InGaZnO$_{4}$ quenched into the amorphous state at 3 K ps⁻¹, In atom (with a share of the trapped electrons; neighbours O at 2.21, 2.23, 2.29, 2.33 and 2.60 Å; nearest metal Ga at 2.60 Å; 1.83 Å from the defect) at an O vacancy holding one H (charge -1; as H on metal; the missing O was bonded to 2 In and 1 Ga; nearest metals Ga at 1.5 Å, In at 1.8 Å, In at 2.3 Å, Zn at 3.1 Å and Zn at 3.2 Å) by r2SCAN (remark: such values missed their lab check, which had only other elements; a learned potential made the glass; it may ionize in a larger cell; metals trap two of the electrons, and in HSE06 such forms are almost never as stable as charge +1) → ¹¹⁵In C_Q -259 MHz, asymmetry parameter of the nuclear quadrupole interaction 0.71